Computed values

V_O–H complex near the a-Al2O3/a-SiO2 interface, in the amorphous Al2O3, 2.6 Å away from interface 1 by DFT-HSE06 (remark: one site in one model; a metastable level; includes a wider rearrangement of the stack; an unsure charge correction; this method missed its lab check) => thermodynamic charge-state transition energy (0/-1) measured from the valence band top of amorphous Al2O3 4.20 eV